Calculated properties

We ran HSE on Ba3CaTi4O12 in Cm, no. 8 and found that its theoretical smallest valence-to-conduction band separation at the same k-point is 3.49 eV. When SiHBr in C2/m is calculated with r2SCAN+rVV10, the net spin moment is 0.0 μB/atom. We ran r²SCAN on Rb2Ba2CeO5 in C2 (temperature: 300) and found that its largest eigenvalue of κ_lat (r2SCAN, phonon BTE, T = 300 K) is 2.10 W m-1 K-1, its minimum principal component of κ_ph(300 K) from the BTE at the r²SCAN level is 1.52 W m-1 K-1, its anisotropy factor κ_lat(max)/κ_lat(min) at T = 300 K from the BTE with the r2SCAN meta-GGA is 1.38, its average lattice thermal conductivity κ_L at 300 K without isotope scattering (Boltzmann transport equation, r2SCAN) is 1.73 W m-1 K-1, its average phonon broadening relative to mode frequency at 300 K from the BTE with the r2SCAN functional is 5.1 % and its coherence fraction κ_C/(κ_P + κ_C) at 300 K from r2SCAN BTE calculations is 17 %. When K2Ag2SnTe4 in Fmm2, no. 42 is calculated with r2SCAN+rVV10, the net spin moment is 0.0 μB/atom. We ran anisotropic Eliashberg theory in PBEsol on Y4SiAs2Br in I4/mmm and found that its superconducting critical temperature T_c (anisotropic Migdal–Eliashberg) is 0.0 K. We ran r2SCAN+rVV10 on KAuF6 (potassium hexafluoroaurate) in R-3, no. 148 and found that its orientation-averaged dn/dp is 24.69 10⁻³ per GPa, its maximum stress-optic coefficient is 10.5 per TPa, its largest longitudinal-mode acousto-optic figure of merit is 17.73 10⁻¹⁵ s³/kg and its maximum Brillouin figure of merit n⁷p²/(ρv) is 184.8 10⁻⁹ m² s/kg. When NaCu3Pb5 in P6/mmm, no. 191 is calculated with r²SCAN, the net spin moment is 0.0 μB/atom. When MoO3·H2O in P21 is calculated with r2SCAN+rVV10, the formation energy is -1.7 eV atom⁻¹. In experiments on H2MoO4 (P-1), the formation enthalpy is -256.9 kcal/mol (298 K, white form). When Sc2RuIn in P4/mmm, no. 123 is calculated with r²SCAN, the phonon-limited resistivity along the most conductive direction at 300 K is 8.92 uOhm cm. When La5B2O2N4 in C2/m, no. 12 is calculated with r2SCAN+rVV10, from the Fermi surface, the mean plasma frequency is 2.72 eV. We ran PBEsol, with the gap widened to HSE06's on Rb2ScInO4 in Pmma, no. 51 and found that its optical dielectric constant ε_∞ with the gap opened to match HSE06 is 3.6 and its static dielectric constant ε_0 with a scissor correction to the HSE06 gap is 16.4. When NbH2 (niobium dihydride) in P63mc, no. 186 is calculated with GGA-PBEsol, the αK_T (PBEsol, 300 K) is 2.60 MPa/K and the magnitude of the PBEsol mean coefficient of linear thermal expansion α_L at 300 K is 5.3 ppm/°C. When KTiF5 in C2/c is calculated with r²SCAN, the formation energy is -3.6 eV atom⁻¹. We ran r²SCAN on Zr3C2 in P-3m1 and found that its net spin moment is 0.0 μB/atom. When PbBi2Se4 in R-3m is calculated with derived from perturbation theory for the dielectric response (r2SCAN), the greatest of the three principal refractive indices is 4.21 and the average Pb BEC is 4.33 e. When ScHfReC3 in P-6m2, no. 187 is calculated with r2SCAN, from the Fermi surface, the mean plasma frequency is 2.21 eV. When VGa4 in Im-3m, no. 229 is calculated with GGA-PBEsol (remark: the magnetic order is undecided), the maximum on-site magnetic moment is 0.26 μ_B, the magnetization is 0.00 T, the absolute value of the spin polarization at E_F is 0.0 % and the energetic preference for ferromagnetism over the lowest-lying alternative ordering is -3 meV per magnetic atom. We ran HSE on Na4CaBi2 in R-3m and found that its theoretical bandgap is 0.4 eV. When KBeBr3 in Immm, no. 71 is calculated with r2SCAN+rVV10, the frequency of the lowest-lying optical mode is -21 cm-1 and the wavenumber of the highest vibrational mode at the Brillouin zone center with TO–LO splitting is 607 cm-1. We ran r2SCAN+rVV10 on NbReO6 in C2 and found that its crystallographic density D_x is 4.34 g cm⁻³ and its crystal binding energy relative to isolated atoms is 6.10 eV atom⁻¹. We ran optB86b-vdW on NbSe2Br2 in C2/m, no. 12 and found that its formation energy is -0.8 eV atom⁻¹. When Cr2S3 (chromium(III) sulfide) in R-3c, no. 167 is calculated with r2SCAN+rVV10, the V/N is 17 Å3/atom. We ran r2SCAN+rVV10 on PbNb2CF2 in P-3m1, no. 164 and found that its hyperbolic window width ΔE is 1.07 eV, its C* is 6, its L* value is 82, its colour coordinate a* is 2, its CIELAB b* is 5 and its lowest plasma energy ħω_p over all polarisations is 0.20 eV. We ran HSE on CsTlH in R-3m, no. 166 and found that its theoretical bandgap is 0.0 eV.